Computed values

| crystal | space group | method | average Bader volume of Mg [Å³] | average Bader volume of Pt [Å³] | average Bader volume of In [Å³] |
|---|---|---|---|---|---|
| Mg3PtIn | Pmmn | r2SCAN | 7.2 | 41.8 | 38.5 |